DFT results

FrFeTe2 (Immm, no. 71) by r2SCAN+rVV10 → calculated smallest direct band-gap energy Eg,dir 1.01 eV, calculated Eg^SOC 0.77 eV
C12H14Cl2N4Pd2 (P2_1/c, no. 14) by hybrid DFT (HSE06) → calculated smallest direct band-gap energy Eg,dir 2.23 eV, calculated Eg^SOC 2.00 eV
Ba3SiO3(PO4)(OH) (C2, no. 5) by hybrid DFT (HSE06) → calculated smallest direct band-gap energy Eg,dir 6.85 eV, calculated Eg^SOC 6.86 eV
TiFeCoAl (F-43m) by hybrid DFT (HSE06) → calculated smallest direct band-gap energy Eg,dir 1.45 eV, calculated Eg^SOC 1.44 eV
Rb2VI5 (Cm) by hybrid DFT (HSE06) → calculated smallest direct band-gap energy Eg,dir 1.90 eV, calculated Eg^SOC 1.84 eV
Sr4AsCl5 (C2/m, no. 12) by hybrid DFT (HSE06) → calculated smallest direct band-gap energy Eg,dir 2.91 eV, calculated Eg^SOC 2.88 eV
Rb3K3MgI8 (R-3m, no. 166) by r2SCAN+rVV10 → calculated smallest direct band-gap energy Eg,dir 4.04 eV, calculated Eg^SOC 3.73 eV
Rb3NaAu2P2 (Pm, no. 6) by r2SCAN+rVV10 → calculated smallest direct band-gap energy Eg,dir 1.08 eV, calculated Eg^SOC 0.94 eV
CsHgCl3 (P3_2, no. 145) by hybrid DFT (HSE06) → calculated smallest direct band-gap energy Eg,dir 2.44 eV, calculated Eg^SOC 2.14 eV, calculated min. direct gap (incl. SOC) 2.41 eV
CsTiSnBr6 (C2, no. 5) by hybrid DFT (HSE06) → calculated smallest direct band-gap energy Eg,dir 2.51 eV, calculated Eg^SOC 2.50 eV
Li3InH6 (P2_1/c, no. 14) by hybrid DFT (HSE06) → calculated smallest direct band-gap energy Eg,dir 3.90 eV, calculated Eg^SOC 3.66 eV
C14H10N6 (P-1, no. 2) by hybrid DFT (HSE06) → calculated smallest direct band-gap energy Eg,dir 4.19 eV, calculated Eg^SOC 4.12 eV
Rb2NbCl6 (Fm-3m, no. 225) by hybrid DFT (HSE06) → calculated smallest direct band-gap energy Eg,dir 1.68 eV
Ce3WO6Cl3 (P6_3/m, no. 176) by r2SCAN+U → calculated smallest direct band-gap energy Eg,dir 1.52 eV, calculated Eg^SOC 1.45 eV
Ba3AsOCl (P21/m) by hybrid DFT (HSE06) → calculated smallest direct band-gap energy Eg,dir 2.13 eV, calculated Eg^SOC 2.13 eV
LiAgO2 (P4_2/mmc, no. 131) by hybrid DFT (HSE06) → calculated smallest direct band-gap energy Eg,dir 2.84 eV, calculated Eg^SOC 2.13 eV
hexagonal dysprosium trihydride by GW (G₀W₀@HSE06) (remark: 4f levels left out) → calculated smallest direct band-gap energy Eg,dir 1.07 eV, QP renormalization factor Z_VBM 0.80, Z_CBM 0.82
Tl2RhF6 (P-3m1) by DFT (r2SCAN) → calculated smallest direct band-gap energy Eg,dir 0.38 eV, calculated Eg^SOC 0.00 eV
C12H16INO2S (P2_1, no. 4) by hybrid DFT (HSE06) → calculated smallest direct band-gap energy Eg,dir 4.84 eV, calculated Eg^SOC 4.65 eV, calculated min. direct gap (incl. SOC) 4.66 eV
La2MgWO6 (P-1, no. 2) by hybrid DFT (HSE06) → calculated smallest direct band-gap energy Eg,dir 1.75 eV
MgP (P4_2/mnm, no. 136) by hybrid DFT (HSE06) → calculated smallest direct band-gap energy Eg,dir 2.10 eV, calculated Eg^SOC 1.34 eV
WMoTe3Se (P-6m2) by hybrid DFT (HSE06) → calculated smallest direct band-gap energy Eg,dir 0.38 eV, calculated Eg^SOC 0.05 eV, calculated min. direct gap (incl. SOC) 0.05 eV
C20H12N2O2 (P-1, no. 2) by hybrid DFT (HSE06) → calculated smallest direct band-gap energy Eg,dir 2.02 eV, calculated Eg^SOC 1.99 eV
Gd5O4(SeO3)2Br3 (C2/m, no. 12) by hybrid DFT (HSE06) → calculated smallest direct band-gap energy Eg,dir 5.05 eV